{"formula": "reactant complex of the gas-phase reaction Si(CH3)2(N(CH3)2)2 + Si(OH)(OSiH3)3 → Si(CH3)2(N(CH3)2)(OSi(OSiH3)3) + HN(CH3)2", "case": "singlet; second reactant: a molecular model of a lone silanol; surface modeled: silica", "xc": "ωB97X-D3(BJ)", "r(Si–N) of the scissile bond [Å]": 1.77, "Mayer bond order (MBO) of the Si–N bond cleaved during the reaction": 0.91, "r(H–O) of the scissile bond [Å]": 1.00, "Mayer bond order (MBO) of the H–O bond cleaved during the reaction": 0.84, "Si–O distance (bond formed in the reaction) [Å]": 3.73, "Mayer bond order (MBO) of the Si–O bond created during the reaction": 0.00}
{"formula": "3C-silicon carbide", "case": "Pt_{i} diffusion, path: the lowest for long-range travel, charge 0", "xc": "PBEsol", "remark": "not checked against measurements", "lowest principal value of the elastic dipole difference, saddle point minus orientation-averaged ground state (positive = expansive) [eV]": -11.1, "middle principal value of the elastic dipole difference between the transition state and the orientational average of the ground state, positive for expansion [eV]": -6.0, "highest principal value of the activation elastic dipole tensor (saddle point minus orientation-averaged ground state, positive for expansion) [eV]": 18.6}
{"formula": "the gas-phase silylation TaCl5 + SiHCl3 → Ta(SiCl3)Cl4 + HCl", "xc": "PBE0-D3(BJ)//ωB97X-D3(BJ)", "remark": "not checked against measurements", "H(TS) − H(separated reactants) at 298 K on the singlet (S = 0) surface [kJ mol⁻¹]": 128.6}
{"formula": "(001) slab in vacuum with 3 cation layers cleaved from bulk α-PbO2-type TiO2 (space group Pbcn)", "case": "indexed with a = 4.5 Å, b = 5.5 Å, c = 4.9 Å, no adsorbates", "xc": "HSE06 on r2SCAN+rVV10 geometries", "remark": "not checked against measurements; these methods wrongly put other TiO2 phases below rutile", "relative energy with respect to the bulk rutile phase (P42/mnm) [meV per cation]": 675.3, "bulk energy difference ΔE (parent crystal minus P42/mnm rutile) [meV per cation]": -6.7}
{"formula": "P-for-Ni substitution at the coincidence-type interphase boundary between (110)-oriented NiAl and (0001)-oriented Ru", "case": "substituting on the most compressed Ni site, one solute atom per 0.93 nm², matched at 8:15 surface cells, rotated by 30°, Ru strained by -0.2% and -2.2%", "xc": "r²SCAN", "remark": "not checked against measurements; an idealized interface, with no sites tried inside the Ru", "E_seg relative to a substitutional site in bulk NiAl (negative if bound) [eV]": -0.19}
{"formula": "bare TiN(100)", "case": "reaction [C4H9S]* + Mo(C6H6)2 → [C4H9S]Mo(C6H6)* + C6H6 at a full inhibitor layer of butanethiol (bound by BuSH → C4H9S* + ½ H2; 5.6 per nm²), 1.78 nm² cell, gas at 10 Pa", "xc": "transition-state theory on r2SCAN+rVV10", "remark": "not checked against measurements; from a constrained structure, not a true saddle; its electronic state is in doubt; the reference layer relaxed to a lower form; with estimated vibrations", "activation energy for reaction out of the adsorbed state from the Arrhenius equation at 250 °C [eV]": 5.51, "log10 of the pre-exponential factor for the reaction from the adsorbed state in s⁻¹ at 250 °C": 12.7, "decadic logarithm of the rate coefficient in s⁻¹ for reaction out of the adsorbed state at 250 °C": -40.4}
{"formula": "α-Al2O3", "sg": "R-3c", "case": "Y on Al's site", "xc": "DD-RSH-CAM", "closest yttrium–oxygen distance, charge state +2 [Å]": 2.00, "off-center displacement of Y (charge state +2) [Å]": 0.51, "closest yttrium–oxygen distance, charge state +1 [Å]": 2.07, "off-center displacement of Y (charge state +1) [Å]": 0.33, "closest yttrium–oxygen distance, charge state 0 [Å]": 2.06, "off-center displacement of Y (charge state 0) [Å]": 0.30}
{"formula": "reaction Ru(dmpd)* → Ru(CH3C(CH)CHC(CH2)CH3)* + H* on Ru(10-15)", "case": "dmpd: 2,4-dimethylpentadienyl", "xc": "rev-vdW-DF2", "remark": "this method puts whole depositions too far uphill", "ΔrE for separately adsorbed species [eV]": -0.47}
{"formula": "Hf(NEtMe)4 adsorbed on bare α-quartz SiO2(0001), closed by siloxane bridges", "case": "molecular adsorption, coverage 0.70 nm⁻²", "xc": "RPBE-D3//r2SCAN+rVV10", "remark": "not checked against measurements", "energy of adsorption, negative when adsorption is favorable [eV]": -0.80}
{"formula": "the gas-phase reaction MoCl4(NCMe)2 → MoCl3(NCMe)2 + Cl", "case": "NCMe: acetonitrile", "xc": "a collision-limit estimate on ωB97M-V//PBE0-D3(BJ)", "remark": "not checked against measurements; a ground state's spin is unsure", "log10 of an upper bound on the high-pressure rate constant in s⁻¹ at 200 °C": -12.9, "log10 of an upper bound on the high-pressure rate constant in s⁻¹ at 300 °C": -7.8, "log10 of an upper bound on the high-pressure rate constant in s⁻¹ at 400 °C": -4.1}
{"formula": "V_C near SiO2/4H-SiC on the polar (0001) and (000-1) faces", "case": "5.8 Å into 4H-SiC from interface 2 (C face, (000-1), 4H-SiC/SiO2), site bonded to 4 Si", "xc": "HISS", "remark": "one site in one model; a metastable level in HSE06; the same calculation in HSE06 missed its lab check", "Et − Ev (0/-1), 4H-SiC [eV]": 3.18, "Et − Ev (-1/-2), 4H-SiC [eV]": 3.05}
{"formula": "thermal Ir ALD on Ir(111) using Ir(EtCp)(CO)2 followed by O3 and then H2", "case": "doses: 10 Pa for 2 s then 100 Pa for 10 s then 100 Pa for 10 s, with 5 s purges", "xc": "a mean-field microkinetic model on rev-vdW-DF2 (worse than guessing on published processes)", "remark": "this model missed its lab check; the precursor already loosens a ligand as it lands; the model has no sink for the precursor's carbon, so any that stays limits growth; by-products leave only because the model's crowding weakens their binding; self-limited growth, with solid C favoured", "net Ir loading per cycle at T = 200 °C [atoms/nm²]": 0.36}
{"formula": "the reaction TiCpCl2* + AlH3Cl* → TiHCpCl2* + AlH2Cl* on Al-terminated Al3Ti(110)", "xc": "r2SCAN+rVV10//rev-vdW-DF2", "remark": "this method puts whole depositions too far uphill; may include the slab's own magnetism", "ΔrE for separately adsorbed species [eV]": -0.19}
{"formula": "polar orthorhombic Hf0.5Zr0.5O2 (space group 29) with cation-site Gd at 6.25% and compensating O vacancies on 1.56% of the O sublattice", "case": "single-domain (111) epitaxial film at 0% in-plane biaxial strain, single Hf15Zr15Gd2O63 SQS, 1 ∥ long axis, 3 ∥ polarization defined relative to the fluorite phase", "xc": "LDA", "remark": "not checked against measurements", "substrate-clamped piezoelectric constant d33,f in the out-of-plane direction [pm/V]": -1.80}
{"formula": "polar orthorhombic (Pca21) ZrO2 with Bi on 6.25% of the cation sites and compensating vacancies on 1.56% of the O sites", "case": "stress-free, one quasi-random Zr30Bi2O63 cell", "xc": "r2SCAN+rVV10", "remark": "not checked against measurements", "tr(ε∞)/3": 5.15}
{"formula": "atomic Co adsorbed on Co/Si-terminated CoSi(100) precovered with 6.8 SiCl per nm²", "case": "1.17 nm² cell", "xc": "r2SCAN+rVV10//rev-vdW-DF2", "remark": "the same calculation in rev-vdW-DF2 missed its lab check on clean surfaces; the layer has a lower arrangement that the search missed; the slab's lower magnetic state isn't used", "formation energy, Co(s) reference [eV]": -0.32}